Si, Al(Si)–B(Si) complex, spin magnetic moments of 0 and 1 μB in charge states 0 and -1, respectively by DD-r2SCAN (remark: such values missed their lab check) → photon energy of vertical emission on electron capture at charge 0, if radiative 1.01 eV, vertical photoionisation energy for electron release from charge state -1 1.08 eV, vertical photoluminescence energy for hole capture at charge -1 0.07 eV, E_abs for hole photoemission to the valence band from q = 0 (vertical) 0.14 eV
rutile TiO2 in P4_2/mnm, point defect Ru(Ti), spin magnetic moments of 2 and 1 μB in charge states 0 and -1, respectively by DFT-r2SCAN (remark: depends on the cell's size; such energies were too low in their lab check) → photon energy of vertical emission on electron capture at charge 0, if radiative 0.11 eV, vertical photoionisation energy for electron release from charge state -1 1.24 eV
m-HfO2, Al(Hf)–V(O) complex, oxygen site having 3 hafnium neighbours, mean distance 2.08 Å, excess of spin-up over spin-down worth 0 μB at charge +1 and 1 μB at charge 0 by HISS (remark: the host also self-traps holes; such values missed their lab check) → vertical photoluminescence energy for hole capture at charge 0 3.64 eV, E_abs for hole photoemission to the valence band from q = +1 (vertical) 6.13 eV